First-principles data

MACE-MPA-0 (machine-learned potential) predicts that MoRuCo (Amm2, orthorhombic) ((001) biaxial strain, ε_∥ = +1%, ε_⊥ = 0) has an energy relative to the unstrained cell of 5.127 meV/atom and a mean in-plane stress, positive in tension of 5.945 GPa. rVV10 predicts that Sb₂Se₂Te (R3̄m, rhombohedral) (uniaxial strain ε = +2% along [112̄0]) has an energy relative to the unstrained cell of 1.938 meV/atom and a uniaxial stress, positive in tension of 1.026 GPa. EAM (force field) predicts that Fe₂Mo (P6₃/mmc, hexagonal) ((112̄0) biaxial strain, ε_∥ = +1.5%, ε_⊥ = 0) has an energy relative to the unstrained cell of 8.819 meV/atom and a mean in-plane stress, positive in tension of 7.016 GPa. DFT (r2SCAN) gives LaY₂O₄ (Cmcm, orthorhombic) ((001) in-plane biaxial strain of +0.75%) an energy relative to the unstrained cell of 1.399 meV/atom and a mean in-plane stress, positive in tension of 2.043 GPa. GFN1-xTB (tight binding) gives InAlPAs (P3m1, trigonal) (uniaxial strain ε = +1.5% along [11̄00]) an energy relative to the unstrained cell of 0.775 meV/atom and a uniaxial stress, positive in tension of 0.935 GPa. DFT (r2SCAN) gives AlSiSb (P3m1) (-3% biaxial strain in the (11-20) plane) an energy relative to the unstrained cell of 21.14 meV/atom and a mean in-plane stress, positive in tension of -4.342 GPa. PET-OMat-S (machine-learned potential) predicts that In₇Te (Fm3̄m, cubic) (under uniaxial strain of +1.6% in the [111] direction, other dimensions fixed) has an energy relative to the unstrained cell of 1.008 meV/atom and a uniaxial stress, positive in tension of 0.689 GPa. PET-OMat-S (machine-learned potential) gives FeSi2 (Fm-3m) (+3% shear strain between [110] and [001]) an energy relative to the unstrained cell of 2.332 meV/atom and a shear stress of 1.908 GPa. rigid-ion Morse (force field) gives MgAl₁₀O₁₆ (R3m, rhombohedral) (under uniaxial strain of +1.6% in the [11̄00] direction, other dimensions fixed) an energy relative to the unstrained cell of 2.824 meV/atom and a uniaxial stress, positive in tension of 6.201 GPa. CHGNet 0.3.0 (machine-learned potential) predicts that Zr₅WZn₂ (I4/mmm, tetragonal) ((110) in-plane biaxial strain of -3%) has an energy relative to the unstrained cell of 6.380 meV/atom and a mean in-plane stress, positive in tension of -1.500 GPa. PET-OMat-S+D3(BJ) (machine-learned potential) predicts that In₃Al₂P₃As₂ (R3m, rhombohedral) ((0001) in-plane biaxial strain of -1.2%) has an energy relative to the unstrained cell of 3.191 meV/atom and a mean in-plane stress, positive in tension of -1.757 GPa. rigid-ion Morse (force field) gives hexagonal zinc metatitanate ((0001) in-plane biaxial strain of +3%) an energy relative to the unstrained cell of 22.82 meV/atom and a mean in-plane stress, positive in tension of 11.26 GPa. rigid-ion Morse (force field) gives A-gadolinium(III) oxide ((101̄0) biaxial strain, ε_∥ = +1.5%, ε_⊥ = 0) an energy relative to the unstrained cell of 4.018 meV/atom and a mean in-plane stress, positive in tension of 2.789 GPa. PET-OMAD-S (machine-learned potential) gives Sn₇S₂Se₂Te₃ (C2/m, monoclinic) (under uniaxial strain of +3% in the [100] direction, other dimensions fixed) an energy relative to the unstrained cell of 6.863 meV/atom and a uniaxial stress, positive in tension of 2.391 GPa. PET-MAD-S 1.6+D3(BJ) (machine-learned potential) predicts that Sb₂STe₂ (P2/m, monoclinic) (uniaxial strain ε = -1% along [010]) has an energy relative to the unstrained cell of 0.491 meV/atom and a uniaxial stress, positive in tension of -0.545 GPa. DFT-PBEsol gives Al₅PSb₄ (R3m, rhombohedral) ((0001) in-plane biaxial strain of +0.5%) an energy relative to the unstrained cell of 0.487 meV/atom and a mean in-plane stress, positive in tension of 0.594 GPa. DFT-PBEsol predicts that Cd₃Hg₂S₅ (Imm2, orthorhombic) ((001) in-plane biaxial strain of +0.75%) has an energy relative to the unstrained cell of 0.334 meV/atom and a mean in-plane stress, positive in tension of 0.335 GPa. DFT-PBEsol gives trirutile-type MgBi₂O₆ (uniaxial strain ε = +3% along [110]) an energy relative to the unstrained cell of 7.642 meV/atom and a uniaxial stress, positive in tension of 6.599 GPa. MACE-MPA-0 (machine-learned potential) predicts that U3RuRh2Sn3 (P-6) (+0.5% biaxial strain in the (0001) plane) has an energy relative to the unstrained cell of 0.453 meV/atom and a mean in-plane stress, positive in tension of 0.680 GPa. r2SCAN+SOC gives Nb2V3Mo (R-3m) (-1% biaxial strain in the (0001) plane) an energy relative to the unstrained cell of 2.816 meV/atom and a mean in-plane stress, positive in tension of -2.903 GPa. non-SCC DFTB (tight binding) gives alpha-quartz silicon dioxide (P3₂21, trigonal) (applied [112̄0]–[0001] shear of +2.4%) an energy relative to the unstrained cell of 1.037 meV/atom and a shear stress of 1.119 GPa. PET-OMat-S (machine-learned potential) predicts that Zr2AgNi3In2 (P-4m2) (-1.5% uniaxial strain along [001]) has an energy relative to the unstrained cell of 0.600 meV/atom and a uniaxial stress, positive in tension of -0.806 GPa. EAM (force field) predicts that Cu₂Al₅ (R3̄m, rhombohedral) ((0001) in-plane biaxial strain of +0.8%) has an energy relative to the unstrained cell of 0.939 meV/atom and a mean in-plane stress, positive in tension of 1.216 GPa. MACE-MPA-0 (machine-learned potential) gives GeSi7 (Cm) (+1.6% biaxial strain in the (010) plane, other dimensions held) an energy relative to the unstrained cell of 6.514 meV/atom and a mean in-plane stress, positive in tension of 3.034 GPa.